[optB88-vdW//r2SCAN+rVV10] bare tungsten(110), reaction [S]* + Ru(tmm)(CO)3 → [S]Ru(tmm)(CO)2* + CO (Ru(tmm)(CO)3 = tricarbonyl(trimethylenemethane)ruthenium) at a full inhibitor layer of butanethiol (bound by BuSH → C4H9* + S* + ½ H2; 2.7 per nm²), 1.48 nm² cell (remark: not checked against measurements): reaction energy before product desorption, relative to the separated reactants = -0.19 eV, overall reaction energy, separated reactants to separated products = 0.54 eV
[r2SCAN+rVV10//rev-vdW-DF2] the reaction SiFI3* → SiFI2* + I* on Co/Si-terminated CoSi(100) (remark: not checked against measurements; the slab's lower magnetic state isn't used): Δ_rE for separately adsorbed species = -0.57 eV
[HSE06-D3(BJ)//r2SCAN+rVV10] Cl-terminated Si(111) with one Cl per top-layer Si atom, etch step (*Si)3SiCl + Cl2(g) → (*Si)2SiCl2 + *SiCl (Cl2 breaking the Si-Si back bond), 1.15 nm² cell (remark: not checked against measurements; an adsorbed atom ends beneath the surface): E_rxn at the lowest-energy site found, separated reactants → product = 0.42 eV
[ωB97M-V//r2SCAN+rVV10] amorphous InGaZnO4 with 6.9 OH per nm², reaction O-H* + TiCl4 → O-TiCl3* + HCl (first ligand exchange), 1.16 nm² cell (remark: not checked against measurements; one patch of a glass that a learned potential made): best-site reaction energy including product desorption, from separated reactants to separated products (best of the sites found) = -1.32 eV
[RPBE//rev-vdW-DF2] the reaction Ru(C2H5)Cp(CO)2* + O* → Ru(CH3CH)Cp(CO)2* + OH* on Ru(0001) (remark: this method puts whole depositions too far uphill): Δ_rE for separately adsorbed species = 0.30 eV
[RPBE//rev-vdW-DF2] Mo(PF2)* → Mo* + PF2* on the Mo(110) surface (remark: this method puts whole depositions too far uphill): Δ_rE for separately adsorbed species = -0.11 eV
[r2SCAN+rVV10//rev-vdW-DF2] decomposition of surface-bound CFO to surface-bound CO and fluorine adatom on Rh(111) (remark: not checked against measurements; the slab's lower magnetic state isn't used): Δ_rE for separately adsorbed species = -0.91 eV
[rev-vdW-DF2] formation of BHN(C(CH3)(NCH(CH3)2))(CH(CH3)2)* and H* from BH2N(C(CH3)(NCH(CH3)2))(CH(CH3)2)* on the (111) surface of copper (remark: not checked against measurements): Δ_rE for separately adsorbed species = 0.33 eV
[rev-vdW-DF2] reaction C2H2* → 2 CH* on Si-terminated C54-TiSi2(111) (remark: not checked against measurements): Δ_rE for separately adsorbed species = 0.17 eV
[rev-vdW-DF2 on r2SCAN+rVV10 geometries] amorphous Si3N4, reaction Si-N + HF → Si-F + H-N of one molecule with one Si-N bond, at one 1.74 Å bond picked as typical, with the attacked Si bonded to 4 N, and the leaving N to 3 Si at angles of 109° and 130° to the bond (remark: the same calculation in r2SCAN+rVV10 missed its lab check on reaction energies; a learned potential made the glass; the molecule splits at another bond first; the attacked bond doesn't fully break): energy of reaction from the separated gas molecule and glass, negative when energetically favored = 0.31 eV
[RPBE//rev-vdW-DF2] reaction Ta((CH3)3CN)(N(CH3)2)3* → Ta((CH3)3CN)(CH3NCH2)(N(CH3)2)2* + H* on N-terminated ε-TaN(10-11) (remark: this method puts whole depositions too far uphill): Δ_rE for separately adsorbed species = -0.85 eV
[RPBE//rev-vdW-DF2] reaction Co(EtCp)* → Co(cyclo[C(CHCH3)CHCHCHCH])* + H* on Al/Co-terminated CoAl(110) (remark: this method puts whole depositions too far uphill; the program warned about an electronic state): Δ_rE for separately adsorbed species = 0.31 eV